compound & symmetry & system & method & remark & vertical photoluminescence energy for hole capture at charge 0 [eV] & vertical valence-band-to-defect transition energy, initial charge +1 [eV] \\
\hline
monoclinic HfO2 & #14 & defect pair of niobium on the hafnium site and an interstitial hydrogen atom, M_tot = 1 μ_B at q = +1, M_tot = 0 μ_B at q = 0, metastable state at q = +1 & DD-r2SCAN & a lower electronic state was found; the host also self-traps holes; such values missed their lab check & 1.06 & 6.57 \\